Computed values

[r2SCAN] C3 Ca2 Li2 O9 [R3]: net moment = 0.00 μB/atom
[r2SCAN+rVV10] Ag2 Ca1 O5 Sr2 [Immm]: width of the clear window above the lowest plasmon = 0.45 eV, width of the hyperbolic range of photon energy = 1.58 eV, chroma C* = 13, lightness L* = 50, redness a* = -8, yellowness b* = 10
[r2SCAN] Cl3 O1 Ta1 [P4₂/mnm]: volume = 24.4 Å³/atom
[HSE06+D3] C₄H₄O₂N₄ [Fmmm]: net moment = 0.00 μB/atom
[r2SCAN+rVV10] As4 K2 Sn1 Zn3 [Cm]: density = 4.68 g/cm³, energy above competing phases = 3 meV/atom, cohesive energy = 2.71 eV/atom, states at Fermi level = 0.01 per eV per atom
[r2SCAN, from the Fermi surface] Cu2 Te5 Zr2 [P3̄m1]: mean plasma frequency = 1.51 eV
[r2SCAN+rVV10] F1 O2 V1 [Cc]: volume = 11.7 Å³/atom
[PBEsol] Ir5 P2 Sc1 Ti1 [P4/mmm]: calculated band gap = 0.00 eV
[r2SCAN] Al3 P1 S3 [Pmm2]: mean electron mass = 0.40 m_e
[r2SCAN] AgGaSiS4 [I-4]: volume = 21.5 Å³/atom
[r2SCAN+rVV10, averaged at 300 K] Mg2GaTe2I3 [P3m1]: mean hole mass = 1.43 mₑ
[r2SCAN+D4] F4 I1 O2 Ta1 [C2]: net moment = 0.00 μB/atom